Simulation summary

ordered Sc₀.₁₂₅Al₀.₈₇₅N (Cm), palladium-for-aluminum substitution, chemically ordered alloy, 2a site, 4 N neighbors, mean bond length 1.91 Å / G0W0 from r2SCAN + r2SCAN relaxation energies (remark: less sure for a partly filled d or f shell; the host's gap may be too narrow; not converged with the cell's size; not checked against measurements) / (+2/+1) charge transition level above the VBM 0.88 eV / (+1/0) charge transition level above the VBM 1.71 eV
a shorted capacitor of wurtzite AlN (0001) between Pt(111) electrodes, 8 cation planes thick, fcc Pt strained to fit the film, abrupt single-domain model, with 1/3 N removed and 1/3 O added for each outermost cation at its top interface / r2SCAN+rVV10 (remark: not checked against measurements; an electrode reconstructed; such voltages were far off in lab checks, mostly with the wrong sign) / top-minus-bottom electron barrier asymmetry at D = 0, expressed as a voltage -0.47 V
clean (110) surface of tungsten, adsorbed product of the step Me* → CH2* + H* (earlier: Me is adsorbed alone), adsorbed at a surface density of 0.88 × 10¹⁴ per cm² / r2SCAN on r2SCAN+rVV10 geometries (remark: the product may have lower forms) / post-adsorption work function φ 4.59 eV
amorphous indium-gallium oxide (2:1 In:Ga), O atom (of a hydroxyl; neighbours In at 2.17 Å (which has 6 O), In at 2.20 Å (6 O), In at 2.44 Å (6 O); H at 1.020 Å; 1.02 Å from the defect) at interstitial H (charge +1; as a hydroxyl; nearest metals In at 2.5 Å, In at 2.6 Å, In at 2.8 Å, Ga at 2.8 Å and In at 3.1 Å), convolved with a 1 eV broadening function, energies calibrated on the observed peak of ZnO / LAK with a full core hole on r2SCAN geometries (remark: such values missed their lab check; a learned potential made the glass) / O K-edge absorption onset at a cross section of 0.25 Mb 533.16 eV / O K-edge absorption centroid position in the 528–548 eV window 539.23 eV / O K-edge XANES peak energy (peak 1 of 2) 534.8 eV / O K-edge XAS peak position (peak 2 of 2) 539.8 eV
C interstitial near the polar-face interfaces of SiO₂ on 4H-SiC, model 3, 0.6 Å into the amorphous SiO2 from interface 2, the C face, (000-1), of 4H-SiC against SiO2, bonded to 1 C + 1 O at charge +2, bonded to 1 C + 1 H + 2 Si at charge -2 / TASK (remark: one site in one model; includes a wider rearrangement of the stack; the defect moves or rebonds away from this site; not converged with the cell's size; the same calculation in HSE06 missed its lab check) / +2/+1 trap level above the valence band edge of 4H-SiC 0.38 eV / +1/0 trap level above the valence band edge of 4H-SiC 0.81 eV
one Ga-for-Si substitution 0.4 Å deep in ZrSi₂(021) with Si termination, axes c < a < b / r2SCAN+rVV10 on rescaled rev-vdW-DF2 geometries (remark: the same calculation in rev-vdW-DF2 missed its lab check on pure metals) / formation energy of substitutional Ga at the Si site relative to GaH₃(g) − 3/2 H₂(g) and Si(s) -1.41 eV / segregation energy E_seg with respect to the same type of site at a depth of 5.3 Å (negative if this site is favoured) -0.07 eV
ZnO (P6₃mc), substitutional Cd on the Zn site at a pure-screw threading dislocation (b = c), Burgers vector b = [0001], ξ ∥ [0001], most stable core structure found, defect spacing of 10.4 Å along the dislocation line / r2SCAN (remark: this method missed its lab check in Si) / defect–dislocation binding energy at EF = EV + 0.1 eV, positive for attraction 1.14 eV / defect–dislocation binding energy at EF = EV + 1.17 eV, positive for attraction 1.14 eV
transition state for O penetration into the Pd(111) surface, the weakest-bound atom of a 5.0 O atoms/nm² adlayer (3 per cell), others kept on the surface, between its most stable site within 2.15 Å below the surface and that 2.15–4.3 Å deep / rev-vdW-DF2 / O vib. freq. (fixed host, lower of 2 modes ⊥ to path) 627 cm⁻¹ / O vib. freq. (fixed host, higher of 2 modes ⊥ to path) 629 cm⁻¹
α-quartz SiO2 (P3221), Ga on Si's site next to interstitial K, in its lowest form at each charge / DD-r2SCAN (remark: not checked against measurements) / (+1/0) charge transition level above the VBM 2.33 eV
the reaction RhCp(CO)2* → Rh(cyclo[CCHCHCHCH])(CO)2* + H* on Rh(211) precovered with 1.7 (Cp) per nm², 1.78 nm² cell / rev-vdW-DF2 (remark: this method missed its lab check on clean surfaces' barriers; the layer rearranges into a higher form than its reference, and a lower one may exist; the search may have missed a lower arrangement of the layer; the barrier may be too low, as DFT didn't follow the whole path; DFT didn't follow the whole path; the saddle is mainly another motion than the bond's breaking) / ETS − E(gas-phase reactant) -3.52 eV
amorphous HfO2 on amorphous In3GaZn2O8, Hf atom (bonded to 7 O at 2.05 to 2.63 Å; 3.5 Å from the defect's centre; 2.4 Å into the amorphous HfO2 from the interface) at an O vacancy (charge +2; 0.4 Å into the amorphous HfO2 from the interface) in a stack / HSE06 (remark: one small model of the interface; includes a wider rearrangement of the stack; atoms move off their sites) / IAO-derived net atomic charge q(Hf) in the ground state 1.62 e
β-Si3N4 (P63/m), Si on N's site next to interstitial H, on the N site with 3 Si neighbours at a mean 1.74 Å, net spin 1 μB at charge -1 and 0 μB at charge -2, in a metastable form at charge -2 / r2SCAN (remark: one charge is never the lowest (negative U); the pair isn't bound at some charges; from an extrapolated curve; such barriers missed their lab check, and real ones can be far lower) / classical h⁺ capture barrier (CCD curve crossing, q_initial = -2) 2.42 eV
the reaction Ni(CH2CHCH2)2* → Ni(CH2CHCH2)* + CH2CHCH2* on Ni-terminated δ-Ni2Si(100) (axes b < a < c) precovered with 13.4 Si per nm², 1.05 nm² cell / harmonic transition-state theory on optB88-vdW//rev-vdW-DF2 (remark: the same calculation in rev-vdW-DF2 missed its lab check on clean surfaces' barriers; the surface itself rearranges; may be too fast, as any rise to the separated fragments isn't counted) / log10 kf(200 °C) in s⁻¹ 11.3 / log10 kf(300 °C) in s⁻¹ 11.5 / log10 kf(400 °C) in s⁻¹ 11.7 / log10 of the reaction probability per gas-surface collision at 300 °C 0.0
non-crystalline In–Ga–Zn oxide with [In]:[Ga]:[Zn] = 1:2:1, 36 Ga atoms, melt-quench model no. 7, without defects / r2SCAN with semicore states (remark: such values missed their lab check; a learned potential made the glass) / average absolute nuclear quadrupole coupling constant C_Q of ⁷¹Ga across all sites 16.9 MHz / average absolute nuclear quadrupole coupling constant (C_Q) of ⁷¹Ga for the 20 sites with 4-fold oxygen coordination 16.4 MHz / average absolute nuclear quadrupole coupling constant (C_Q) of ⁷¹Ga for the 16 sites with 5-fold oxygen coordination 17.5 MHz
zinc-blende ZnS (F-43m), Ta on Zn's site, in the growth that favours it most, with chemical potentials relative to the elements of -0.25 eV for Ta and -0.12 eV for Zn / r2SCAN with HSE06 band edges (remark: not checked against measurements) / formation energy with the Fermi level at midgap 2.18 eV
TaC (Fm3̄m), rhodium-for-tantalum substitution, rich limits from the elemental reference phases or the onset of spontaneous vacancy formation, neglecting secondary compound phases / optB86b-vdW on r2SCAN geometries (remark: not checked against measurements) / defect formation energy of dissolved Rh, Ta-rich chemical potentials, bulk Rh reference 2.96 eV / defect formation energy of dissolved Rh, C-rich chemical potentials, bulk Rh reference 2.36 eV
clean θ-TaN(0001) (Ta-terminated), ordered monolayer of the carboxylic acid C19H38O2 (R-COOH → RCOO* + ½ H2, R = octadecyl), 3.84 molecules/nm², 2 per cell / BEEF-vdW on rev-vdW-DF2 geometries (remark: not checked against measurements; the uncoated surface has a lower, rebuilt form; a carboxylate has bent over, and binds through its carbon too; a packing with broken molecules is lower, so the layer may not last) / grafting energy per molecule from the vapour onto the ungrafted surface (favourable when negative) -3.85 eV
zinc-blende ZnTe, antimony-for-zinc substitution, μ_tot(q = +1) = 0 μB, μ_tot(q = 0) = 1 μB / HISS (remark: such values missed their lab check) / reorganization energy in charge state +1, from the optimized geometry of charge state 0 0.73 eV / reorganization energy in charge state 0, from the optimized geometry of charge state +1 0.79 eV
gaseous As(NH2)(OtBu)2, name: aminobis(tert-butoxy)arsine / B2GP-PLYP-D3(BJ)//ωB97X-D3(BJ) (remark: not checked against measurements; the ion is at best metastable) / adiabatic electron affinity (EA_a) -0.17 eV / first VDE of the corresponding monoanion 1.62 eV
H/Cu(111) at a coverage of 9.1 atoms/nm², recoil ejection of CuH from the surface, whole CuH group kicked away from the surface along its normal, ligands shared with neighbours included, 9 Cu-Cu, 1 Cu-H and 2 H-Cu surface bonds, Cu 0.93 Å below the topmost atom, 0.66 nm² slab cell at 0 K / PBEsol on r2SCAN geometries (remark: the same calculation in r2SCAN missed its lab check on differences between elements' cohesive energies) / frozen-geometry removal energy E_rem of neutral CuH 5.22 eV
reaction of [Ru(OH)₄(H₂O)₂] with C₄H₆O₆ in water to give [Ru(C₄H₃O₆)(OH)(H₂O)₂] and 3 H₂O, ligand, in any protonation state: L-tartrate / ωB97M-V/C-PCM//B3LYP-D4 with no outer waters (remark: not checked against measurements, and ωB97M-V/SMD's mean absolute error on binding constants is 9.3 log units) / base-10 logarithm of the equilibrium constant at 25 °C 12.6
hydrolysis of the Si–Br bond in Si(SiH₃)₃–Br (a cluster model of halogen-etched silicon) in aqueous solution, no added explicit waters, c(etchant) = 1 mol dm⁻³, adduct-free direct pathway / DLPNO-CCSD(T)/CBS//B3LYP-D4 plus ωB97M-V/SMD solvation (remark: this method missed its lab check; the change with temperature is unreliable; rough, as its top isn't a saddle) / lg(k/s⁻¹) per bond from Eyring theory in pure H2O at 80 °C -5.2 / lg(k/s⁻¹) per bond from Eyring theory in pure H2O at 160 °C -2.6
non-crystalline In–Ga–Zn oxide with [In]:[Ga]:[Zn] = 1:1:4, Zn atom (bonded to 4 O; 3.71 Å from the defect) at an O vacancy with one H 3.4 Å away (charge -1; as H on metal; the missing O was bonded to 1 Ga and 2 Zn; the metals nearest to the vacant site are Zn at 1.6 Å, Zn at 1.7 Å, Zn at 2.1 Å, Zn at 2.2 Å and Zn at 3.3 Å) / LAK on r2SCAN geometries (remark: such values missed their lab check; a learned potential made the glass; it may ionize in a larger cell; metals trap two of the electrons, and in HSE06 such forms are almost never as stable as charge +1; includes a lasting rearrangement of the glass) / ⁶⁷Zn C_Q -22.7 MHz
fluorinated m-HfO₂(1̄11) at a coverage of 18.3 F atoms nm⁻², N atom (bonded to 3 Si) of intact adsorbed trisilylamine, adsorbed at a surface density of 0.76 × 10¹⁴ per cm² / r2SCAN+rVV10 (remark: the surface is metastable, as it has a lower form; a bond of the surface opens) / N-Si bond length (min) 1.70 Å / maximum N–Si bond length 1.75 Å / perpendicular height above the outermost heavy atom of the adsorbate-free substrate 2.1 Å